monoclinic HfO2, Al_Hf center, with the pure elements as reservoirs by rev-vdW-DF2 with HSE06 band edges (remark: not checked against measurements) -> formation energy with Fermi level in mid gap 3.15 eV, most stable charge with Fermi level in mid gap -1 e
a-InGaZnO4, O atom (bonded to 2 In and 1 Ga; 3.40 Å from the defect) at interstitial H (charge +1; as a hydroxyl; nearest metals Ga at 2.4 Å, Zn at 2.5 Å, In at 2.7 Å, Ga at 2.8 Å and In at 3.1 Å) by HSE06 on r2SCAN geometries (remark: such values missed their lab check; a learned potential made the glass) -> quadrupole coupling C_Q of ¹⁷O 5.49 MHz
transition state of the gas-phase reaction NH3 + Si(OH)3(Si(OH)3) → SiH(OH)3 + Si(OH)3(NH2), singlet path, step 1 of 2; second reactant: a molecular model of an oxygen vacancy, which is an Si-Si bond; surface modeled: silica by ωB97X-D3(BJ) (remark: another of the model's groups binds in the highest saddle, which may lie too low) -> Si-N distance (bond that the reaction forms) 1.87 Å, Si-N Mayer bond order (bond that the reaction forms) 0.77
amorphous Si3N4, surface groups: 4.3 NH2/nm² + 4.3 NH/nm², reaction N-H* + MoO2Cl2 → N-MoO2Cl* + HCl at a full inhibitor layer of HCOOH (bound by HCOOH + NH2* → CHO2* + NH3; 4.3 per nm²), 1.16 nm² cell, gas at 10 Pa by transition-state theory on HSE06-D3(BJ)//r2SCAN+rVV10 (remark: not checked against measurements; an unconfirmed saddle; its edge-sharing tetrahedra may be unusually reactive; one patch of a glass that a learned potential made; the slab has a lower form; with estimated vibrations) -> log10 of the rate constant of the reaction from the adsorbed state in s⁻¹ (400 °C) 4.5
bare RuAl(110), Cl atom (bonded to Si, and to Ru of the surface; one of 2 alike) of intact adsorbed SiMe2Cl2, coverage 1.00 per nm² by r2SCAN on r2SCAN+rVV10 geometries (remark: at best metastable, as a reacted form is lower) -> Bader charge of Cl (ground state) -0.76 e, Bader charge of Cl (with the core hole, counting its charge) -0.14 e, adsorbate's gain of Bader electrons with the core hole (which overstates the charge transfer) 0.42
Ru(0001) with a (2×2) overlayer of 0.25 ML O in hcp hollow sites, reaction aniline → C6H6N* + H* (by C-H scission, on the surface's metal atoms), 1.01 nm² cell by RPBE//r2SCAN+rVV10 (remark: r2SCAN+rVV10 missed its lab check on barriers) -> activation barrier (from the adsorbed state) 1.37 eV, transition-state energy (relative to the separated reactants) 1.07 eV
isolated neutral F–Ar atom pair, lowest electronic state found, relative to the separate atoms by scalar-relativistic Hartree-Fock (remark: not checked against measurements) -> interaction energy (0.1 Å apart) 11930.7 eV, interaction energy (0.125 Å apart) 8378.5 eV, interaction energy (0.15 Å apart) 6182.1 eV, interaction energy (0.2 Å apart) 3649.1 eV, interaction energy (0.25 Å apart) 2296.6 eV, interaction energy (0.3 Å apart) 1525.4 eV
bare W(110) surface, MoOF4 adsorbed on a full inhibitor layer of acetylacetone (enol) (bound by Hacac → C5H7O2* + ½ H2; 2.7 per nm²), 1.48 nm² cell by rev-vdW-DF2//r2SCAN+rVV10 (remark: not checked against measurements; the adsorbed precursor is ionized, so this holds only at about one per cell) -> molecular adsorption energy (negative if bound) -0.92 eV
Ga at the Σ5 (210)[001] symmetric tilt grain boundary in fcc Ag, one solute atom per 0.75 nm² by r²SCAN (remark: only its sign was checked against measurements) -> Rice-Wang change in the work of separation per solute atom (negative if embrittling) (solute at its most stable site on either fracture surface) 0.02 eV, change in the work of separation per area (solute at its most stable site on either fracture surface) 0.00 J/m²
OH/H-terminated Si(100)-(2×1) (one of each per dimer, all OH on the same side of the dimer row), reaction O-H* + SiH3(NiPr2) → O-SiH3* + HNiPr2 (first ligand exchange), 1.18 nm² cell by HSE06-D3(BJ)//r2SCAN+rVV10 (remark: not checked against measurements) -> adsorption energy before reaction (negative if bound) -0.73 eV, reaction energy (from the separated reactants to the separated products) -0.78 eV, reaction energy (from the separated reactants to the adsorbed products, before desorption) -1.17 eV, desorption energy of the gaseous product 0.39 eV
m-Hf0.5Zr0.5O2 (111) slab in vacuum (P21/c, 5 cation layers), Hf and Zr in alternate planes, with 4 H2O taken up on each face per 49 Å² cell by r2SCAN+rVV10 (remark: this method missed its lab check) -> surface energy (mean of both faces, relative to the crystal and free H2O at 0 K) -0.16 J/m², energy change from the bare film (per H2O taken up, negative if favorable) -1.379 eV
quartz (SiO2) in P3221, No. 154, H_i–Hf_Si complex, charge +1 by r²SCAN -> Bader charge of O (one atom 0.9 Å from the defect's centre) -1.46 e, Bader charge of O (one atom 2.1 Å from the defect's centre) -1.40 e, Bader charge of Si (one atom 2.6 Å from the defect's centre) 3.22 e, Bader charge of O (one atom 2.7 Å from the defect's centre) -1.41 e, Bader charge of O (one atom 2.9 Å from the defect's centre) -1.41 e, Bader charge of O (one atom 3.0 Å from the defect's centre) -1.61 e
isolated neutral Li–Ge atom pair, lowest electronic state found, relative to the separate atoms by scalar-relativistic CCSD(T) (remark: not checked against measurements) -> interaction energy (0.3 Å apart) 793.7 eV, interaction energy (0.35 Å apart) 551.7 eV, interaction energy (0.4 Å apart) 401.1 eV, interaction energy (0.45 Å apart) 300.4 eV, interaction energy (0.5 Å apart) 228.0 eV, interaction energy (0.6 Å apart) 133.0 eV
GaN (wurtzite), Sb content 8.33% of cation sites, stress-free, one quasi-random Ga44Sb4N48 cell, single domain by r2SCAN+rVV10 (remark: not checked against measurements) -> piezoelectric constant e33 0.16 C/m², piezoelectric constant e31 0.03 C/m², piezoelectric constant e15 -0.28 C/m², piezoelectric constant e31,f of a clamped film -0.02 C/m²
Mo((CH3)3CN) adsorbed on Mo(111) by rev-vdW-DF2 -> shortest bond from adsorbate Mo to surface Mo 2.40 Å, shortest bond from adsorbate N to surface Mo 2.09 Å, longest C-C bond length within the adsorbate 1.54 Å, Mo-N bond length within the adsorbate 2.07 Å, C-N bond length within the adsorbate 1.48 Å
unsupported 8-cation-layer (011) slab cleaved from ferroelectric o-ZrO2 (Pca21), polar axis c, with 1 × (O replaced by 2 Cl) on each face per 38 Å² cell, faces named by its polarization as cut by one-shot HSE06 on r2SCAN+rVV10 orbitals and geometries (remark: not checked against measurements; the film left that phase as it relaxed, and what it became depends on the search; the k-mesh can miss a band edge) -> ionisation energy (polarization's positive face) 8.92 eV, ionisation energy (polarization's negative face) 8.92 eV, electron affinity (polarization's positive face) 3.79 eV, electron affinity (polarization's negative face) 3.78 eV, calculated band gap (counting any surface states) 5.14 eV
aqueous-phase transformation of the distorted octahedral complex [SnCl(OH)3(H2O)2] into the trigonal bipyramidal complex [SnCl(OH)3(H2O)] (both singlets), balanced by liquid water by LC-ωPBE-D3(BJ)/SMD//B3LYP-D4 with no outer waters (remark: not checked against measurements) -> standard Gibbs energy change at 25 °C 0.4 kJ/mol
titanium silicide (TiSi2) in Fddd, No. 70, (010) face, C54 structure, axes b < a < c, 16.7 Å slab, relaxed in the 1×1 cell, cut between atomic planes 1.20 Å apart, with Ti and Si outermost on both sides, for the Ti atom 1.16 Å below the outermost atom by r²SCAN -> outward displacement from the bulk site -0.01 Å, lateral displacement from the bulk site 0.00 Å, Bader charge 1.21 e, shortest Ti-Si distance 2.548 Å
antipolar o-HfO2 (Pbca) containing 12.5 cation% Ce in successively filled adjacent cation layers perpendicular to [010] of the polar phase, stress-free, Hf28Ce4O64 cell by r²SCAN (remark: not checked against measurements) -> calculated band gap (counting any defect levels) 2.41 eV
Ir(111) + 1.0 O nm⁻² (terrace), etch step *Ir + *O → IrO(g) (the Ir is an adatom, and takes O from the terrace), 1.02 nm² cell by transition-state theory on rev-vdW-DF2//r2SCAN+rVV10 (remark: not checked against measurements; a higher saddle may lie on the way; its electronic state is in doubt; the products lie above the transition state) -> log10 of the rate constant of crossing the barrier in s⁻¹ (25 °C) 3.6, log10 of the rate constant of crossing the barrier in s⁻¹ (250 °C) 7.7, log10 of the rate constant of crossing the barrier in s⁻¹ (600 °C) 9.8
an isolated pair of neutral Sc and Hf atoms, lowest electronic state found, relative to the separate atoms by scalar-relativistic Hartree-Fock (remark: not checked against measurements) -> interaction energy (0.3 Å apart) 8568.6 eV, interaction energy (0.35 Å apart) 5708.9 eV, interaction energy (0.4 Å apart) 3905.8 eV, interaction energy (0.45 Å apart) 2718.7 eV, interaction energy (0.5 Å apart) 1939.6 eV, interaction energy (0.6 Å apart) 1061.8 eV
gas-phase silylation TS for TiBr4 + SiH4 → Ti(SiH3)Br3 + HBr, singlet path by ωB97X-D3(BJ) -> magnitude of the imaginary frequency 382 cm-1, Ti-H distance (additional bond between the two reactants) 2.16 Å, Ti-H Mayer bond order (additional bond between the two reactants) 0.12, total Hirshfeld charge on the first reactant's atoms -0.05 e
the gas-phase dissociative electron attachment e⁻ + VO2 → VO⁻ + O by PBE0-D3(BJ)//ωB97X-D3(BJ) (remark: not checked against measurements) -> thermochemical threshold energy at 0 K 4.24 eV
(0001)-oriented 4H-SiC whose topmost Si atoms each carry one chemisorbed H, reaction Si-H* + RuO4 → Si-(RuO4·H)*, 0.98 nm² cell by optB88-vdW//r2SCAN+rVV10 (remark: not checked against measurements; on the hexagonally stacked one of this polytype's two terraces) -> reaction energy (from the separated reactants to the adsorbed products) -2.68 eV
RhAl intermetallic in Pm-3m, No. 221 by RPBE on rescaled r2SCAN geometries (remark: not checked against measurements) -> bulk ballistic conductance per area at 300 K (along [1-10]) 0.420 ×10¹⁵ S/m²
gaseous NiMe, name: methylnickel by ωB97M-V//ωB97X-D3(BJ) -> Ni 3d share of the orbital emptied by vertical ionization 47 %, Ni 4s share of the orbital emptied by vertical ionization 42 %, C 2p share of the orbital emptied by vertical ionization 10 %, root-mean-square radius of the orbital emptied by vertical ionization 1.4 Å
otherwise H-passivated C(111) diamond surface, reaction H(g) + CH3* → CH2* + H2(g) (abstraction by a radical) at a surface C atom, a neighbouring C bears H, 0.88 nm² cell by HSE06-D3(BJ)//r2SCAN+rVV10 with a CCSD(T) cluster correction (remark: not checked against measurements) -> adsorption energy before reaction (negative if bound) -0.02 eV, reaction energy (from the separated reactants to the separated products) -0.18 eV, reaction energy (from the separated reactants to the adsorbed products, before desorption) -0.24 eV, desorption energy of the gaseous product 0.05 eV
AlMe2Cl adsorbed on bare tetragonal SrTiO3(001), TiO2-ended, coverage 0.83 per nm², intact by RPBE-D3//r2SCAN+rVV10 (remark: not checked against measurements; partly dissociated, with a bond stretched by over 18%; the real surface's reconstruction is left out; at best metastable, as a reacted form is lower in r2SCAN+rVV10) -> adsorption energy (against half a free [AlMe2Cl]2 molecule) -1.73 eV
Ru(NH3)(OH)(H2O)4⁺ (aq), octahedral, singlet by B3LYP-D4/C-PCM with no outer waters -> bond length from Ru to ammonia 2.100 Å, bond length from Ru to hydroxide 2.075 Å, shortest bond length from Ru to water 2.154 Å, longest bond length from Ru to water 2.219 Å
AlClF2 adsorbed on Al-terminated Al3Ta(110) by detailed balance with unit sticking on RPBE//rev-vdW-DF2 (remark: the same calculation in rev-vdW-DF2 missed its lab check on binding energies) -> log10 of the desorption rate constant in s⁻¹ (200 °C) -0.7, log10 of the desorption rate constant in s⁻¹ (300 °C) 2.4, log10 of the desorption rate constant in s⁻¹ (400 °C) 4.5
vacancy-compensated antipolar Pbca-Hf0.5Zr0.5O2 (6.25 cation% Al, 6.25 cation% Sc, 3.12% of O sites vacant), stress-free, one quasi-random Hf14Zr14Al2Sc2O62 cell by LDA (remark: not checked against measurements) -> shortest edge of the pseudocubic cell 4.969 Å, middle edge of the pseudocubic cell 5.000 Å, longest edge of the pseudocubic cell 5.135 Å
first saddle point along the reaction coordinate for Si–O cleavage by OH⁻ in water (SiO2 modeled as a Si(OH)2F-OSiH3 cluster), 3 further explicit waters, etchant at 1 mol/L, associative path; at this point: Si-O forms and 2 H transfers by ωB97M-V/SMD//B3LYP-D4 -> Si-O Wiberg bond order (bond to the leaving group) 0.68, intrinsic atomic orbital charge on the central Si 1.92 e, intrinsic atomic orbital charge on the leaving O -1.03 e, Si-O Wiberg bond order (forming bond) 0.29